Computed values

| Formula | Case | Theory | Remark | Result |
|---|---|---|---|---|
| otherwise uncovered silicon (001) surface with 2×1 periodicity | reaction Si2H5* → SiH(SiH3)* + H* (decomposition of an adsorbed fragment; the group's H moves to a surface Si atom that is two bonds from its site, and its Si atom bonds to a surface Si atom that is two bonds from its site) at the two atoms of one dimer (Si-Si2H5 and Si-H), 2.36 nm² surface cell | transition-state theory on RPBE//r²SCAN+rVV10 | r2SCAN+rVV10 missed its lab check on barriers; a bare dimer is flat rather than buckled in some state; a lower path may exist; other bonds change too | log10 k (k in s⁻¹) at 400 °C 5.9; log10 k (k in s⁻¹) at 600 °C 7.8; log10 k (k in s⁻¹) at 800 °C 9.0; log10 k (k in s⁻¹) at 1000 °C 9.8 |
| amorphous SiO2 surface bearing 4.1 Si-CH3 groups per square nanometer | etch step (*O)3Si(CH3) + HF(g) + NH3(g) → (*O)3SiF + CH4(g) + NH3(g) (HF replacing CH3, with NH3 as the proton's relay), Si site with initial Si-O bond lengths of 1.62, 1.64 and 1.67 Å and Si-C of 1.85 Å, cleavage of the 1.85 Å bond, 1.45 nm² surface cell | transition-state theory on rev-vdW-DF2//r²SCAN+rVV10 | r2SCAN+rVV10 missed its lab check on barriers; a lower path may exist; may include the release of crowding strain; one patch of a glass that a learned potential made; one site of one small amorphous model | log10 of the rate constant in s⁻¹ for reaction from the adsorbed state at 25 °C -23.6; log10 of the rate constant in s⁻¹ for reaction from the adsorbed state at 250 °C -8.7; log10 of the rate constant in s⁻¹ for reaction from the adsorbed state at 600 °C -0.8 |
| amorphous InGaZnO4 with 6.9 OH/nm² | reaction O-GaEt2* + H2O → O-GaEt(OH)* + C2H6 (co-reactant's ligand exchange; following O-H* + GaEt3 → O-GaEt2* + C2H6; the grafted Ga is bonded to two O of the surface), 1.16 nm² surface cell | transition-state theory on rev-vdW-DF2//r²SCAN+rVV10 | r2SCAN+rVV10 missed its lab check on barriers; a lower path may exist; one patch of a glass that a learned potential made; other bonds change too | log10 of the rate constant in s⁻¹ from the adsorbed state at 100 °C -2.5; log10 of the rate constant in s⁻¹ from the adsorbed state at 200 °C 0.7; log10 of the rate constant in s⁻¹ from the adsorbed state at 300 °C 2.8; log10 of the rate constant in s⁻¹ from the adsorbed state at 400 °C 4.2 |
| H-covered Si(001)-2×1, with its top two layers of Ge | reaction H* + H* → H2(g) (recombinative desorption; both atoms leave one Ge atom) with both atoms from the first of two neighbouring top atoms that aren't dimerised (GeH-H and GeH-H), 2.36 nm² surface cell | transition-state theory on RPBE//r²SCAN+rVV10 | r2SCAN+rVV10 missed its lab check on barriers | log10 k (k in s⁻¹) at 400 °C 2.5; log10 k (k in s⁻¹) at 600 °C 5.1; log10 k (k in s⁻¹) at 800 °C 6.7; log10 k (k in s⁻¹) at 1000 °C 7.8 |
| LaF3(0001) | ligand transfer F* + AlCl(CH3)2 → CH3* + AlFCl(CH3), which hands CH3 to a top La atom (originally bonded to 9 F), 1.33 nm² cell | transition-state theory on HSE06-D3(BJ)//r²SCAN+rVV10 | r2SCAN+rVV10 missed its lab check on barriers; a higher saddle may lie on the way; a lower path may exist; the products lie above the transition state | log10 of the rate constant (s⁻¹) from the adsorbed state at 150 °C -14.5; log10 of the rate constant (s⁻¹) from the adsorbed state at 250 °C -9.4; log10 of the rate constant (s⁻¹) from the adsorbed state at 350 °C -6.0 |
| NH2/NH-terminated β-Si3N4(0001) (6.0 NH2 nm⁻², 6.0 NH nm⁻²) | reaction N-H* + InMe3 → N-InMe2* + CH4 (first ligand exchange), 1.50 nm² surface cell | transition-state theory on rev-vdW-DF2//r²SCAN+rVV10 | r2SCAN+rVV10 missed its lab check on barriers | log10 of the rate constant in s⁻¹ from the adsorbed state at 300 °C 2.9; log10 of the rate constant in s⁻¹ from the adsorbed state at 400 °C 4.4 |
| c(4×4)β reconstruction of clean GaAs(001) | reaction Ga(C2H5)3(g) → Ga(C2H5)2* + C2H5* (dissociative adsorption) at the two atoms of one dimer (bare As and bare As), dimer located midway along its block, lateral cell area 1.28 nm² | transition-state theory on rev-vdW-DF2//r²SCAN+rVV10 | r2SCAN+rVV10 missed its lab check on barriers | log10 of the rate constant in s⁻¹ from the adsorbed state at 400 °C 1.8; log10 of the rate constant in s⁻¹ from the adsorbed state at 550 °C 3.7; log10 of the rate constant in s⁻¹ from the adsorbed state at 700 °C 5.0 |
| amorphous Al2O3 with 7.2 OH per nm² | etch step *Al + *OH + HF(g) + NH3(g) → *Al-F + H2O(g) + NH3(g) (HF turning OH into H2O, with NH3 as the proton's relay), 1.11 nm² cell | transition-state theory on ωB97M-V//r²SCAN+rVV10 | not checked against measurements; a barrierless path may exist; one patch of a glass that a learned potential made; the products lie above the transition state; the surface is metastable, as it has a lower form | log10 of the rate constant (s⁻¹) from the adsorbed state at 25 °C 7.5; log10 of the rate constant (s⁻¹) from the adsorbed state at 250 °C 9.7; log10 of the rate constant (s⁻¹) from the adsorbed state at 600 °C 10.8 |
| clean Mo(110) | reaction C5H5* + H* → CpH (ligand's removal by adsorbed hydrogen; following CpH → C5H5* + H*), 1.12 nm² surface cell | transition-state theory on RPBE//r²SCAN+rVV10 | not checked against measurements; the products lie above the transition state | log10 k (k in s⁻¹) at 100 °C 0.7; log10 k (k in s⁻¹) at 200 °C 3.4; log10 k (k in s⁻¹) at 300 °C 5.1; log10 k (k in s⁻¹) at 400 °C 6.3 |
| Ge(001)-2×1, otherwise covered with H, at −1.5% in-plane strain | reaction Cl* + H* → HCl(g) (recombinative desorption; both atoms leave one Ge atom) with both atoms from the first of two neighbouring top atoms that aren't dimerised (GeH-Cl and GeH-H), 2.48 nm² surface cell | transition-state theory on RPBE//r²SCAN+rVV10 | r2SCAN+rVV10 missed its lab check on barriers | log10 k (k in s⁻¹) at 300 °C 0.4; log10 k (k in s⁻¹) at 400 °C 2.4; log10 k (k in s⁻¹) at 500 °C 3.9 |
| H-covered Ge(110) | reaction H* + H* → H2(g) (recombinative desorption) at two top atoms that surface each other across a trough (Ge-H and Sn-H), 1.36 nm² cell | transition-state theory on r²SCAN+rVV10 | this method missed its lab check on barriers | log10 k (k in s⁻¹) at 300 °C 2.3; log10 k (k in s⁻¹) at 400 °C 4.1; log10 k (k in s⁻¹) at 500 °C 5.5 |
| 2×1-reconstructed clean Si(001) | reaction GeH4(g) → GeH3* + H* (dissociative adsorption; GeH3 goes to the Ga atom and H to the Si atom) at the two atoms of one dimer (bare Si and bare Ga), 2.36 nm² surface cell | transition-state theory on HSE06-D3(BJ)//r²SCAN+rVV10 | r2SCAN+rVV10 missed its lab check on barriers | log10 of the rate constant in s⁻¹ from the adsorbed state at 800 °C 10.3; log10 of the rate constant in s⁻¹ from the adsorbed state at 1000 °C 10.8 |
| clean Si(001)-(2×1) with one top-layer C neighbour that is not bonded to the reaction site, at the nearest like site | reaction Si2H6(g) → Si2H5* + H* (dissociative adsorption) at the two atoms of one dimer (bare Si and bare Si), 2.36 nm² surface cell | transition-state theory on HSE06-D3(BJ)//r²SCAN+rVV10 | r2SCAN+rVV10 missed its lab check on barriers | log10 of the rate constant in s⁻¹ from the adsorbed state at 1000 °C 11.4 |
| Au(111) bearing 0.9 terrace Cl per nm² | etch step *Au + *Cl → AuCl(g) (the Au is an adatom, and takes Cl from the terrace), 1.16 nm² surface cell | transition-state theory on r²SCAN+rVV10 | not checked against measurements; a higher saddle may lie on the way; the products lie above the transition state | log10 k for crossing the barrier at 25 °C (k in s⁻¹) 11.8; log10 k for crossing the barrier at 250 °C (k in s⁻¹) 12.1; log10 k for crossing the barrier at 600 °C (k in s⁻¹) 12.2 |
| bare Rh(111) | reaction NMe2* + H* → HNMe2 (ligand's removal by adsorbed hydrogen; following HNMe2 → NMe2* + H*), 0.99 nm² cell | transition-state theory on r²SCAN+rVV10 | not checked against measurements; a higher saddle may lie on the way; r2SCAN+rVV10's magnetism here may be an artefact; the products lie above the transition state | log10 k (k in s⁻¹) at 100 °C -2.1; log10 k (k in s⁻¹) at 200 °C 1.4; log10 k (k in s⁻¹) at 300 °C 3.6; log10 k (k in s⁻¹) at 400 °C 5.2 |
| otherwise uncovered silicon (001) surface with 2×1 periodicity | reaction Cl* + H* → HCl(g) (recombinative desorption) at the two atoms of one dimer (Si-Cl and Sn-H), 2.36 nm² surface cell | transition-state theory on HSE06-D3(BJ)//r²SCAN+rVV10 | r2SCAN+rVV10 missed its lab check on barriers; the products lie above the transition state | log10 k (k in s⁻¹) at 400 °C -0.4; log10 k (k in s⁻¹) at 600 °C 2.7; log10 k (k in s⁻¹) at 800 °C 4.7; log10 k (k in s⁻¹) at 1000 °C 6.0 |